[rev-vdW-DF2//r2SCAN+rVV10] dicobalt hexacarbonyl tert-butylacetylene adsorbed on bare GaAs(110), coverage 0.74 per nm², intact (remark: the same calculation in r2SCAN+rVV10 missed its lab check): Ead (negative values indicate attraction to the surface) = -0.67 eV
[PBEsol on HSE06 geometries] A-lanthanum oxide, vanadium incorporated on the La sublattice, charge 0, spin 1, about C3v symmetry, nucleus: V with 4 O at 1.91 to 1.97 Å, part of the defect and with the most spin (remark: transition-metal guests' couplings missed their lab check; the orbital term is left out, and may be large): isotropic ⁵¹V hyperfine coupling constant = -107 MHz, ⁵¹V anisotropic hyperfine coupling constant b (A∥ = A_iso + 2b) = 45.4 MHz
[r2SCAN on r2SCAN+rVV10 geometries] glassy Y2Si2O7, one N2 molecule (remark: not checked against measurements; a learned potential made the glass; in some cells a lower path may be missing): activation energy for permeation, from the gas phase to the top of the easiest path through the glass (median of 5 cells) = 3.56 eV, 5-cell median of the bottleneck energy on the easiest diffusion path through the glass, relative to the most stable site = 2.74 eV
[r2SCAN with a full core hole] amorphous In-Zn mixed oxide with a molar In-to-Zn ratio of 1:3, O atom (neighbours Zn at 2.09 Å (which has 4 O), In at 2.17 Å (6 O), In at 2.26 Å (6 O), In at 2.27 Å (6 O), Zn at 2.34 Å (4 O)), defect-free, quenched sample 7, rearranged to a lower form, 1 eV broadening, energy scale calibrated to ZnO's measured peak (remark: not checked against measurements; a learned potential made the glass): oxygen K-edge photoabsorption cross section at peak 1 of 3 = 1.08 Mb, absolute height of the 2nd of 3 peaks in the oxygen K-edge absorption spectrum = 0.75 Mb, O K-edge absorption cross section at the 3rd of 3 peaks = 0.80 Mb
[RPBE//rev-vdW-DF2] Ni(EtCp) adsorbed on Al-terminated NiAl(100) (remark: the same calculation in rev-vdW-DF2 missed its lab check): formation energy E_f with respect to solid nickel and gaseous CH4 and H2 = 6.27 eV
[r2SCAN ΔSCF] amorphous Al2O3 between TaN(001) electrodes, Ta atom (bonded to 1 O at 1.90 Å and 5 N at 2.11 to 2.29 Å; in the electrode's outer plane) in a stack (remark: atoms' shifts narrowly missed their lab check; one small model of the interface; the stack has a lower, rebuilt form): Ta 4f binding-energy shift from gaseous TaF5 (Fermi-level reference for the solid, vacuum-level reference for the gas) = -10.96 eV, Ta 4f CLS vs. mean BE inside the electrode = 0.81 eV
[HSE06 ΔSCF on r2SCAN+rVV10 geometries] (101) surface of α-cristobalite SiO2 with a single-silanol density of 4.9 nm⁻², N atom (in Cl2H2NV; bonded to 2 H and V; donating an H bond to O) of the adsorbed product of the step O-VCl3* + NH3 → O-VCl2(NH2)* + HCl (earlier: VCl4 binds at O-H and loses Cl as HCl), coverage 0.61 per nm² (remark: not checked against measurements; the product may have lower forms): N 1s BE shift from N with 3 bonded H neighbors in NH3 vapor = -1.36 eV
[ωB97M-V without VV10//ωB97X-D3(BJ)] gaseous AsMe2(OtBu), name: (tert-butoxy)dimethylarsine (remark: not checked against measurements): static isotropic electronic polarizability α_iso = 16.9 Å3
[RPBE//r2SCAN+rVV10] fluorinated MgO(111), with 13.1 bridging F per nm², after adsorbing 8.7 HF per nm², removal of one surface atom as H2O(g), 0.92 nm² cell (remark: not checked against measurements; a rebuilt layer, which a real surface needn't reach; an upper bound): lowest-energy removal cost among the sites examined, any ligands taken off the surface = 0.65 eV
[PBEsol on HSE06 geometries] 4H-SiC (P63mc), Be on Si's site next to vanadium (V, which isn't a vacancy) on Si's site, 4H polytype, charge 0, spin 1/2, on the hexagonal site of Si and the quasi-cubic site of Si, about C1 symmetry, nucleus: Si with 4 C at 1.86 to 1.90 Å, 1.86 Å from the atom with the most spin, the highest in isotropic coupling's size of 3 such: atomic spin population (Voronoi partitioning) = 0.011 electrons
[optB88-vdW on rev-vdW-DF2 geometries] clean Ag(111) single-crystal surface, ordered monolayer of the alcohol C10H5F17O (R-OH → RO* + ½ H2, R = 1H,1H,2H,2H-perfluorodecyl), 2.78 molecules per nm², 1 per cell (remark: not checked against measurements): SAM formation energy per molecule vs the unfunctionalized surface and gas-phase precursor (negative if exothermic) = -0.99 eV
[PW6B95-D3(BJ)//ωB97X-D3(BJ)] bimolecular gas-phase exchange RhCl3 + BBr3 → RhBrCl2 + BBr2Cl (remark: not checked against measurements; a ground state's spin is unsure): H(products) − H(reactants) at 298 K = -37.4 kJ mol⁻¹
[r2SCAN] titanium diffusion along the Σ5 (310)[001] symmetric tilt grain boundary in fcc rhodium (remark: this method missed its lab check; may depend on the cell's width): diffusion activation energy along [001], including any defect formation = 1.54 eV, diffusion activation energy along [1-30], including any defect formation = 1.61 eV, minimum activation energy over directions, referenced to bulk diffusion = -2.19 eV, ΔQ + E_seg for the direction of lowest activation energy, with ΔQ = Qgb − Q_bulk = -2.36 eV
[r2SCAN] amorphous In-Ga mixed oxide with a molar In-to-Ga ratio of 1:1, In atom (bonded to 6 O; 3.16 Å from the defect) at an O vacancy (charge +2; the missing O was bonded to 2 In and 1 Ga; nearest metals In at 1.9 Å, In at 2.3 Å, Ga at 2.6 Å, Ga at 3.1 Å and In at 3.2 Å) (remark: not checked against measurements; a learned potential made the glass; without the cell's charged background, about 0.2 eV higher per unit of positive charge; with the core hole its sign may differ): In 1s BE shift (initial state only) vs. mean In BE of the defect-free film = -0.56 eV, initial-state contribution to the In 1s binding energy shift, referenced to the same atom with no defect present = -0.03 eV
[r2SCAN ΔSCF] amorphous mixed oxide of indium, gallium and zinc in the atomic proportions 3:1:2, Zn atom (neighbours O at 1.95, 1.97 and 2.00 Å; H at 1.64 Å; nearest metal Zn at 3.12 Å; 1.64 Å from the defect) at two interstitial H from a split H2 (charge 0; as one H on metal and a hydroxyl; the metals nearest to either H are Zn at 1.6 Å, Zn at 1.9 Å, Ga at 2.3 Å, Zn at 2.5 Å and In at 2.7 Å) (remark: not checked against measurements; a learned potential made the glass; includes a lasting rearrangement of the glass): Zn 2p core-level shift (CLS) from the mean Zn binding energy in the pristine film = 0.11 eV
[rev-vdW-DF2] monolayer H-MoTe2 on a polar CuBiP2S6 monolayer, √3×√3 on 1×1 cells, rotated by 30°, the polar layer strained to fit, the polar layer's dipole away from H-MoTe2, which lies on its side without the Cu (remark: not checked against measurements): vacuum-to-vacuum electrostatic potential step (top minus bottom) = -0.230 V
[r2SCAN+rVV10] glassy Zn2SiO4, reaction Zn-O + H2 → Zn-H + H-O of one molecule with one Zn-O bond, at one 2.07 Å bond picked as typical, with the attacked Zn bonded to 5 O, and the leaving O to 1 Si and 3 Zn at angles of 96°, 117° and 121° to the bond, in the product (remark: a learned potential made the glass; other bonds change too; reducing the cations instead may be far more favourable): net charge on the attacked Zn by Bader partitioning = 1.26 e, Bader charge of the leaving oxygen = -1.50 e, AIM charge on the attacking hydrogen atom from the reactant molecule = -0.41 e, Bader charge of the transferred hydrogen = 0.65 e
[RPBE-D3//r2SCAN+rVV10] Mo(CO)6 adsorbed on hydroxylated bixbyite In2O3(111), with 3.4 bridging OH per nm², coverage 0.56 per nm², intact (remark: not checked against measurements): Ead (negative values indicate attraction to the surface) = -0.34 eV
[ωB97M-V/SMD//B3LYP-D4] reaction of SiH3-SiH3 with H2O in water breaking the Si-Si bond (Si cluster model), 6 further explicit waters, in pure water, associative path (remark: this method missed its lab check): G_rel of the product complex (25 °C, reference: infinitely separated reactants) = -54.7 kJ mol⁻¹
[r2SCAN+rVV10 in VASP] individual In atom on an uncovered TaC(100) substrate (remark: this method missed its lab check on barriers): adatom migration barrier for hopping in the most favourable direction = 0.189 eV
[rev-vdW-DF2] surface dissociation step RuCl(CO)2* + * → Ru(CO)2* + Cl* on Al/Ru-terminated RuAl(110) (remark: this method missed its lab check): Ea from the adsorbed reactant = 0.39 eV
[HSE06 ΔSCF on r2SCAN+rVV10 geometries] clean monoclinic HfO2(-111) slab, C atom (in C2H6N; bonded to 3 H and N; one of 2 alike) of the adsorbed product of the step ZrCp(NMe2)3 → Zr(C5H5)(NMe2)2* + NMe2*, coverage 0.76 per nm² (remark: its lab check passed, but had no case like this; the product may have lower forms): C 1s core ionization energy (relative to the vacuum level of the surface with no adsorbate, calibrated using one experimental peak) = 290.30 eV
[RPBE on r2SCAN+rVV10 geometries] one Zr atom on free-standing monolayer 1T-SnS2 with two S vacancies, one in each face and as close as they can be (remark: not checked against measurements; a trap on the path costs more to leave): out-of-plane migration barrier through the layer from the landing site = 1.34 eV
[HSE06] V_O defect in the interface region of a-ZrO2 on a-SiO2, 4.7 Å into the amorphous ZrO2 from interface 2, at a site bonded to 2 Zr (remark: one site in one model; this method missed its lab check): A_iso(91Zr) of the atom with the highest spin population, q = +1 = -280.7 MHz